{"formula": "dehydrated amorphous SiO2 with 1.4 free OH groups per nm² and strained, exposed Si atoms", "case": "reaction Ru(tmm)(CO)3 → Ru(tmm)(CO)2* + CO (Ru(tmm)(CO)3 = tricarbonyl(trimethylenemethane)ruthenium) at a full inhibitor layer of aniline (bound by aniline → C6H6N* + H*; 1.4 per nm²), less one molecule per cell,, in-plane cell area 1.45 nm², pressure of the gas 10 Pa", "xc": "transition-state theory on optB88-vdW//r²SCAN+rVV10", "remark": "not checked against measurements; an unconfirmed saddle; one patch of a glass that a learned potential made; the slab has a lower form; with estimated vibrations", "log10 of the rate constant of the reaction from the adsorbed state in s⁻¹ (250 °C)": -3.7}
{"formula": "bare W(110)", "case": "reaction HfCp(NMe2)3 → Hf(C5H5)(NMe2)2* + NMe2* (HfCp(NMe2)3 = (cyclopentadienyl)tris(dimethylamido)hafnium) at a full inhibitor layer of N,N-dimethylaniline (bound by PhNMe2 → C8H10N* + ½ H2; 2.0 per nm²), 1.48 nm² cell, gas at 10 Pa", "xc": "transition-state theory on rev-vdW-DF2//r²SCAN+rVV10", "remark": "not checked against measurements; from a constrained structure, not a true saddle; with estimated vibrations", "log10 of the rate constant of the reaction from the adsorbed state in s⁻¹ (250 °C)": -54.8}
{"formula": "pristine Ru(0001)", "case": "reaction Ru(PhEt)(Et-chd) → Ru(PhEt)* + Et-chd* (Ru(PhEt)(Et-chd) = (1-ethyl-1,4-cyclohexadiene)(ethylbenzene)ruthenium) at a full inhibitor layer of acetic acid (bound by AcOH → C2H3O2* + ½ H2; 7.6 per nm²), less one molecule per cell,, in-plane cell area 1.57 nm², pressure of the gas 10 Pa", "xc": "transition-state theory on optB88-vdW//r²SCAN+rVV10", "remark": "not checked against measurements; a surface atom is drawn up, over an unknown barrier; from a constrained structure, not a true saddle; its electronic state is in doubt; with estimated vibrations", "log10 of the rate constant of the reaction from the adsorbed state in s⁻¹ (250 °C)": -54.3}
{"formula": "amorphous Si3N4 with 4.3 NH2 and 4.3 NH per nm²", "case": "reaction N-H* + AlHMe2 → N-AlHMe* + CH4 (AlHMe2 = hydridodimethylaluminium), 1.16 nm² cell, gas at 10 Pa", "xc": "transition-state theory on optB88-vdW//r²SCAN+rVV10", "remark": "r2SCAN+rVV10 missed its lab check on sticking probabilities; a higher saddle may lie on the way; its edge-sharing tetrahedra may be unusually reactive; one patch of a glass that a learned potential made; the slab has a lower form; with estimated vibrations", "log10 of the rate constant of the reaction from the adsorbed state in s⁻¹ (250 °C)": 2.4}
{"formula": "(OH + H)/Si(100)-(2×1) (1 OH and 1 H per dimer, all OH on the same side of the row)", "case": "reaction O-H* + MoO2Cl2 → O-MoOCl2(OH)*, in-plane cell area 1.18 nm², pressure of the gas 10 Pa", "xc": "transition-state theory on HSE06-D3(BJ)//r²SCAN+rVV10", "remark": "r2SCAN+rVV10 missed its lab check on sticking probabilities; a higher saddle may lie on the way; an unconfirmed saddle; from a constrained structure, not a true saddle; with estimated vibrations", "log10 of the rate constant of the reaction from the adsorbed state in s⁻¹ (250 °C)": 1.6}
{"formula": "bare Cu(111)", "case": "reaction [C2H3O2]* + Hf(NMe2)4 → NMe2* + [C2H3O2]Hf(NMe2)3* (Hf(NMe2)4 = tetrakis(dimethylamido)hafnium) at a full inhibitor layer of acetic acid (bound by AcOH → C2H3O2* + ½ H2; 6.7 per nm²), 1.48 nm² cell, gas at 10 Pa", "xc": "transition-state theory on optB88-vdW//r²SCAN+rVV10", "remark": "not checked against measurements; a lower path may exist; from a constrained structure, not a true saddle; with estimated vibrations", "log10 of the rate constant of the reaction from the adsorbed state in s⁻¹ (250 °C)": -16.4}
{"formula": "amorphous HfO2 surface with an OH density of 6.7 nm⁻²", "case": "reaction [C4H9N]H* + Hf(NMe2)4 → [C4H9N]Hf(NMe2)3* + HNMe2 (Hf(NMe2)4 = tetrakis(dimethylamido)hafnium) at a full inhibitor layer of butylamine (bound by BuNH2 + OH* → C4H10N* + H2O; 4.2 per nm²), in-plane cell area 1.19 nm², pressure of the gas 10 Pa", "xc": "transition-state theory on HSE06-D3(BJ)//r²SCAN+rVV10", "remark": "not checked against measurements; one patch of a glass that a learned potential made; with estimated vibrations", "log10 of the rate constant of the reaction from the adsorbed state in s⁻¹ (250 °C)": -17.8}
{"formula": "hydroxylated m-ZrO2(-111) with 4.5 bridging OH/nm²", "case": "reaction Hf(MeCp)2Me2 → Hf(MeCp)2Me* + Me* (Hf(MeCp)2Me2 = dimethylbis(methylcyclopentadienyl)hafnium), in-plane cell area 1.33 nm², pressure of the gas 10 Pa", "xc": "transition-state theory on HSE06-D3(BJ)//r²SCAN+rVV10", "remark": "r2SCAN+rVV10 missed its lab check on sticking probabilities; with estimated vibrations", "log10 of the rate constant of the reaction from the adsorbed state in s⁻¹ (250 °C)": 6.6}
{"formula": "amorphous Al2O3 surface with an OH density of 7.2 nm⁻²", "case": "reaction Si(nPr)Cl3 → Si(nPr)Cl2* + Cl* (Si(nPr)Cl3 = trichloro(propyl)silane), in-plane cell area 1.11 nm², pressure of the gas 10 Pa", "xc": "transition-state theory on rev-vdW-DF2//r²SCAN+rVV10", "remark": "this method missed its lab check on sticking probabilities; includes a surface proton's move; one patch of a glass that a learned potential made; the slab has a lower form; with estimated vibrations", "log10 of the rate constant of the reaction from the adsorbed state in s⁻¹ (250 °C)": 5.5}
{"formula": "amorphous Ta2O5 surface with an OH density of 4.7 nm⁻²", "case": "reaction O-[C5H13O2Si]* + HfCl4 → O-HfCl3* + [C5H13O2Si]Cl at a full inhibitor layer of trimethoxy(propyl)silane (bound by Si(nPr)(OMe)3 + H* → SiC5H13O2* + CH4O; 1.6 per nm²), in-plane cell area 1.27 nm², pressure of the gas 10 Pa", "xc": "transition-state theory on HSE06-D3(BJ)//r²SCAN+rVV10", "remark": "not checked against measurements; one patch of a glass that a learned potential made; the slab has a lower form; with estimated vibrations", "log10 of the rate constant of the reaction from the adsorbed state in s⁻¹ (250 °C)": -6.2}
{"formula": "amorphous Si2N2O with 1.7 NH2, 3.4 OH and 3.4 NH per nm²", "case": "reaction N-H* + PH3 → N-PH2* + H2, 1.18 nm² cell, gas at 10 Pa", "xc": "transition-state theory on rev-vdW-DF2//r²SCAN+rVV10", "remark": "this method missed its lab check on sticking probabilities; its edge-sharing tetrahedra may be unusually reactive; one patch of a glass that a learned potential made; the slab has a lower form", "log10 of the rate constant of the reaction from the adsorbed state in s⁻¹ (250 °C)": -10.4}
{"formula": "pristine Mo(110)", "case": "reaction Mo(NtBu)2(NMe2)2 → Mo(NtBu)2(NMe2)* + NMe2* (Mo(NtBu)2(NMe2)2 = bis(tert-butylimido)bis(dimethylamido)molybdenum) at a full inhibitor layer of (dimethylamino)trimethylsilane (bound by SiMe3(NMe2) → SiC5H14N* + ½ H2; 2.0 per nm²), in-plane cell area 1.54 nm², pressure of the gas 10 Pa", "xc": "transition-state theory on optB88-vdW//r²SCAN+rVV10", "remark": "not checked against measurements; the inhibitors move aside, over an unknown barrier; with estimated vibrations", "log10 of the rate constant of the reaction from the adsorbed state in s⁻¹ (250 °C)": -10.1}
{"formula": "TiN(100) (clean surface)", "case": "reaction CF3C2H4SH → C3H4F3S* + H* (by C-H scission, with the H going to the surface's N), in-plane cell area 1.16 nm², pressure of the gas 10 Pa", "xc": "transition-state theory on rev-vdW-DF2//r²SCAN+rVV10", "remark": "this method missed its lab check on sticking probabilities; with estimated vibrations", "log10 of the rate constant of the reaction from the adsorbed state in s⁻¹ (250 °C)": 5.4}